DFT results

Calculations on ScSi2 (space group Cmcm) with r²SCAN+SOC yield a density of states within about 0.2 eV of the Fermi level of 0.362 states/eV per atom.

With HSE, we obtain for Al3ZnSc2 (space group R-3m) a density of states within about 0.2 eV of the Fermi level of 0.538 states/eV per atom.

Calculations on MoAl (space group Cmcm) with GGA-PBEsol yield a density of states within about 0.2 eV of the Fermi level of 0.707 states/eV per atom and a mean Fermi velocity of 3.661 10⁵ m/s.

With LDA+SOC, we obtain for Rh2MgSi (space group P4/mmm) a density of states within about 0.2 eV of the Fermi level of 0.393 states/eV per atom and a mean Fermi velocity of 4.432 10⁵ m/s.

Calculations on Al2RhNi (space group Fm-3m) with HSE12s yield a density of states within about 0.2 eV of the Fermi level of 0.444 states/eV per atom, a mean Fermi velocity of 6.675 10⁵ m/s, an elastic constant C11 of 163.1 GPa, an elastic constant C12 of 208.9 GPa and an elastic constant C44 of 111.9 GPa.

Calculations on Ti4O (space group Pm-3m) (keeping the Zr4O lattice) with WC yield a density of states within about 0.2 eV of the Fermi level of 1.137 states/eV per atom.

With GGA-PBEsol, we obtain for Ga3Ge (space group Fm-3m) (remark: doubtful: the k-mesh, or the interpolation on it, may be too coarse) a density of states within about 0.2 eV of the Fermi level of 0.352 states/eV per atom and a mean Fermi velocity of 13.21 10⁵ m/s.

Calculations on CuCr5 (space group Cmmm) with HSE yield a density of states within about 0.2 eV of the Fermi level of 0.629 states/eV per atom.